We ran r2SCAN on Hf5Lu2N8 (I4/mmm, no. 139) and found that its density is 11.90 g/cm³, its energy above competing phases is 89 meV/atom, its cohesive energy is 7.14 eV/atom and its states at Fermi level is 0.13 per eV per atom.
When Ge4HfS6 (R3c, no. 161) is calculated with DD-RSH-CAM with spin-orbit coupling, the theoretical excess of the least direct gap over the band gap by DD-RSH-CAM is 0.35 eV.
We ran r²SCAN+rVV10 on SrGa2Si2As2 (R-3m) and found that its magnetic moment is 0.00 μB per atom.
When C7Mo4Ti3 (P3m1, no. 156) is calculated with r2SCAN, the bulk modulus is 316 GPa.
When NaO6ScTi2 (R3, no. 146) is calculated with r2SCAN, the density is 3.88 g/cm³ and the cohesive energy is 6.44 eV/atom.
We ran r2SCAN on the (211) surface of LiCoB4 (Pbam) and found that its surface energy is 1.86 J/m².
We ran r2SCAN on CoFe3Ge4 (R3, no. 146) and found that its largest atomic moment is 2.11 μB, its magnetisation is 0.00 T, its size of the spin polarisation at Fermi level is 0.00 % and its lead of parallel spins over the best other order is -6 meV per magnetic atom.
When scheelite zirconium orthogermanate (temperature: 300, mass of: Ge, mass: 28.1) is calculated with Boltzmann equation in r²SCAN, with Ge's mass set to 28.1, the share of the lattice thermal conductivity that is tunnelling between modes at 300 K by the Boltzmann equation in r2SCAN, with one element's mass changed is 3.07 %, the share of the heat-carrying phonons' scattering that is by four-phonon collisions at 300 K by the Boltzmann equation in r2SCAN, with one element's mass changed is 2.0 %, the free path beyond which half of the heat is carried at 300 K by the Boltzmann equation in r2SCAN, with one element's mass changed is 41.3 nm, the lattice thermal conductivity along a at 300 K by the Boltzmann equation in r2SCAN, with one element's mass changed is 13.84 W/(m K), the lattice thermal conductivity along b at 300 K by the Boltzmann equation in r2SCAN, with one element's mass changed is 13.84 W/(m K) and the lattice thermal conductivity along c at 300 K by the Boltzmann equation in r2SCAN, with one element's mass changed is 10.48 W/(m K).